DFT results

Calculations on Ge1 In1 O7 Si1 Y1 (space group P1) with MACE-MPA-0 (machine-learned potential) yield a V/N of 13.4 Å^3/atom.